Calculated properties

(100) cleavage with Ge replacing Si atoms at the fracture plane in Si [Fd-3m, No. 227] (1.69 Ge per nm² or 1 per 4 primitive cells of the plane, neutral cell, cut between atomic planes 1.36 Å apart) was studied in r²SCAN (remark: on a k-mesh that may miss the band edges), where its computed Eg with the two halves rigidly pulled apart by 0.25 Å equals 0.49 eV, its computed Eg with the two halves rigidly pulled apart by 0.45 Å equals 0.09 eV, its computed Eg with the two halves rigidly pulled apart by 0.58 Å equals 0.00 eV, its computed Eg with the two halves rigidly pulled apart by 0.65 Å equals 0.00 eV, its computed Eg with the two halves rigidly pulled apart by 0.9 Å equals 0.00 eV and its computed Eg with the two halves rigidly pulled apart by 1.4 Å equals 0.00 eV.

AlN [P63mc, No. 186] (wurtzite structure, under a constant hydrostatic pressure of 8 GPa, in tension along [0001], other stresses relaxed, stress and strain counted from the hydrostatic state) was studied in HSE06 on r2SCAN geometries (remark: on a coarse k-mesh that may miss the band edges), where its Eg at σ_max(r2SCAN) equals 3.68 eV.

Ge [Fd-3m] (in compression along [111], other stresses relaxed) was studied in r²SCAN (remark: on a k-mesh that may miss the band edges), where its computed Eg under 10% compression equals 0.00 eV, its computed Eg under 12% compression equals 0.00 eV, its computed Eg under 14% compression equals 0.00 eV, its computed Eg under 16% compression equals 0.00 eV, its computed Eg under 17.4% compression equals 0.00 eV and its computed Eg under 18% compression equals 0.00 eV.